Calculations on a single F-for-O substitution in a low-density model of amorphous InGaZnO4 at 5.24 g/cm³ (EF at CBM, vs. ½F2 and ½O2, original O-site coordination: 1 Ga (1.82 Å) + 2 In (2.15, 2.19 Å)) with HSE06 (relaxed in HSE06) (remark: a learned potential made the glass; not checked against measurements; one site in one model; includes a lasting rearrangement of the glass) yield a formation energy (charge -1) of 0.32 eV.